First-principles data

| Compound | Space group | System | Theory | Remark | Result |
|---|---|---|---|---|---|
| wurtzite AlN | P63mc | +1% uniaxial strain along [0001], other dimensions held | LDA | - | elastic strain energy 1.213 meV atom⁻¹; longitudinal stress in uniaxial tension (+) or compression (−) 3.809 GPa |
| Mg5CaP4 | P-3m1, No. 164 | +2.4% biaxial strain in the (0001) plane | SevenNet-l3i5+D3(BJ) (machine-learned potential) | - | elastic strain energy 9.205 meV atom⁻¹; average in-plane normal stress (+ tensile, − compressive) 2.983 GPa |
| HfSn4S6Se4 | P3m1 | -1.5% biaxial strain in the (0001) plane | r2SCAN+D3(BJ)-ATM | - | elastic strain energy 5.373 meV atom⁻¹; average in-plane normal stress (+ tensile, − compressive) -2.424 GPa |
| cristobalite-type BAsO4 | I-4 | +2.4% biaxial strain in the (110) plane, other dimensions held | LDA | - | elastic strain energy 5.968 meV atom⁻¹; average in-plane normal stress (+ tensile, − compressive) 3.545 GPa |
| orthorhombic cesium lead bromide | - | -0.8% uniaxial strain along [001] | vdW-DF3-opt2 | - | elastic strain energy 0.165 meV atom⁻¹; longitudinal stress in uniaxial tension (+) or compression (−) -0.175 GPa |
| SnPbGe3Si3 | Pm | -0.8% biaxial strain in the (001) plane | PBEsol | - | elastic strain energy 1.361 meV atom⁻¹; average in-plane normal stress (+ tensile, − compressive) -1.123 GPa |
| cubic MoBaO3 | - | +2.4% biaxial strain in the (001) plane | HSE06 | doubtful | elastic strain energy 8.900 meV atom⁻¹ |
| Hg3MgS2Te2 | R3m, No. 160 | +2% biaxial strain in the (0001) plane | PBEsol | - | elastic strain energy 5.424 meV atom⁻¹; average in-plane normal stress (+ tensile, − compressive) 1.456 GPa |
| Cd3Zn2Se2Te3 | Imm2 | +2% biaxial strain in the (010) plane | LDA | - | elastic strain energy 6.173 meV atom⁻¹; average in-plane normal stress (+ tensile, − compressive) 1.721 GPa |
| TaTe4 | P4/mcc | -0.8% uniaxial strain along [001] | r²SCAN | - | elastic strain energy 0.619 meV atom⁻¹; longitudinal stress in uniaxial tension (+) or compression (−) -0.816 GPa |
| SO3 | P21/c | +1.5% biaxial strain in the (001) plane | r2SCAN+rVV10 | - | elastic strain energy 0.918 meV atom⁻¹; average in-plane normal stress (+ tensile, − compressive) 0.731 GPa |
| Li3ClI2 | Imm2, No. 44 | +0.75% biaxial strain in the (001) plane | WC | - | elastic strain energy 0.122 meV atom⁻¹; average in-plane normal stress (+ tensile, − compressive) 0.088 GPa |
| ZnHg3SeTe3 | Pmm2, No. 25 | +0.8% biaxial strain in the (001) plane | r2SCAN+D4 | - | elastic strain energy 0.548 meV atom⁻¹; average in-plane normal stress (+ tensile, − compressive) 0.335 GPa |
| NiZrHfS4 | Cm, No. 8 | +2% biaxial strain in the (001) plane | PBEsol | - | elastic strain energy 7.879 meV atom⁻¹; average in-plane normal stress (+ tensile, − compressive) 3.317 GPa |
| dicopper tin trisulfide | Imm2, No. 44 | -1% biaxial strain in the (001) plane | HSE06 | - | elastic strain energy 1.076 meV atom⁻¹; average in-plane normal stress (+ tensile, − compressive) -0.837 GPa |
| As4S3O | P1, No. 1 | +1.5% biaxial strain in the (001) plane | PET-OMAD-S+D3(BJ) (machine-learned potential) | - | elastic strain energy 2.439 meV atom⁻¹; average in-plane normal stress (+ tensile, − compressive) 1.291 GPa |
| ThNa2P2 | P-3m1, No. 164 | +1.5% uniaxial strain along [0001] | PBEsol | - | elastic strain energy 0.777 meV atom⁻¹; longitudinal stress in uniaxial tension (+) or compression (−) 0.679 GPa |
| Al3PAs2 | P63mc, No. 186 | -3% uniaxial strain along [1-100] | GFN1-xTB (tight binding) | - | elastic strain energy 5.142 meV atom⁻¹; longitudinal stress in uniaxial tension (+) or compression (−) -2.473 GPa |
| Bi2MgO6 | P42/mnm, No. 136 | +3% uniaxial strain along [001], other dimensions held | N12 | - | elastic strain energy 8.746 meV atom⁻¹; longitudinal stress in uniaxial tension (+) or compression (−) 7.646 GPa |
| tellurium disulfide | P-3m1, No. 164 | +1.5% biaxial strain in the (0001) plane | PET-OMat-S+D3(BJ) (machine-learned potential) | - | elastic strain energy 3.651 meV atom⁻¹; average in-plane normal stress (+ tensile, − compressive) 1.514 GPa |
| zinc-blende GaSb | F-43m | +2.4% shear strain between [001] and [110] | rev-vdW-DF2 | - | elastic strain energy 1.791 meV atom⁻¹; shearing stress (τ) 0.845 GPa |
| titanium disulfide | P63mc, No. 186 | +2.4% biaxial strain in the (0001) plane | rVV10 | - | elastic strain energy 10.63 meV atom⁻¹; average in-plane normal stress (+ tensile, − compressive) 3.501 GPa |
| marcasite iron disulfide | - | -0.75% biaxial strain in the (001) plane | WC | - | elastic strain energy 1.974 meV atom⁻¹; average in-plane normal stress (+ tensile, − compressive) -2.924 GPa |
| Bi2SnSe2Te2 | R3m, No. 160 | +1.6% biaxial strain in the (0001) plane | optB86b-vdW | - | elastic strain energy 3.140 meV atom⁻¹; average in-plane normal stress (+ tensile, − compressive) 1.023 GPa |